{"compound": "Cu2O(100) with 5.6 bridging OH per nm² (a model of copper's native oxide)", "system": "reaction Mo(MeCp)(CO)2(NO) → Mo(MeCp)(CO)(NO)* + CO (Mo(MeCp)(CO)2(NO) = dicarbonyl(methylcyclopentadienyl)(nitrosyl)molybdenum), 1.43 nm² cell", "method": "r²SCAN+rVV10", "remark": "not checked against measurements", "reaction energy (from the separated reactants to the adsorbed products) [eV]": -0.27, "reaction energy (from the separated reactants to the separated products) [eV]": 0.11, "desorption energy of the gaseous product [eV]": 0.38}
{"compound": "adsorbate-free Pt (111) facet", "system": "surface Pt atom (bonded to 9 Pt, and to Ru of the adsorbate; level with the adsorbate-free surface's top heavy atom; one of 2 alike) beside the adsorbed product of the step RuCp2 → Ru(C5H5)* + C5H5*, coverage 0.94 × 10¹⁴ cm⁻²", "method": "r²SCAN on r²SCAN+rVV10 geometries", "remark": "the program warned about the relaxation's electronic state; the product may have lower forms", "Bader charge of Pt (ground state) [e]": -0.10, "Bader charge of Pt (with the core hole, counting its charge) [e]": -0.07}